formula; space group; system; method; remark; result
diamond (carbon); -; Mg-Sn pair (Mg_C–Sn_C), charge -1, spin 1/2, about C1 symmetry, nucleus: Mg with 9 C at 1.82 to 2.07 Å and 1 Sn at 2.30 Å, part of the defect, 1.82 Å from the atom with the most spin; DD-PBE0 on HSE06 geometries; the sign means little, as η is near 1; e²qQ/h for ²⁵Mg -10.7 MHz
cubic magnesium oxide; #225; Ni incorporated on the Mg sublattice, charge -1, spin 1/2, about D2h symmetry, nucleus: Mg with 6 O at 1.99 to 2.12 Å, 4.23 Å from the atom with the most spin, mean of 2 alike; PBEsol on HSE06 geometries; not a gapped ground state in this method; "e²qQ/h for ²⁵Mg -5.23 MHz; atomic spin population (Voronoi partitioning) 0.001 electrons"
α-alumina; -; Mg-N pair (Mg_Al–N_O), charge 0, spin 1, about C1 symmetry, nucleus: Mg with 5 O at 1.90 to 2.13 Å and 1 N at 2.30 Å, part of the defect, 2.3 Å from the atom with the most spin; PBEsol on HSE06 geometries; -; "e²qQ/h for ²⁵Mg 6.94 MHz; atomic spin population (Voronoi partitioning) 0.018 electrons"
monoclinic gallium oxide; -; Mg-Zn pair (Mg_Ga–Zn_Ga), charge -1, spin 1/2, on the Ga site with 4 O at a mean 1.84 Å and the Ga site with 6 O at a mean 2.00 Å, about C1 symmetry, nucleus: Mg with 6 O at 2.01 to 2.14 Å, part of the defect, 2.07 Å from the atom with the most spin; PBEsol on HSE06 geometries; -; "e²qQ/h for ²⁵Mg -2.94 MHz; atomic spin population (Voronoi partitioning) -0.003 electrons"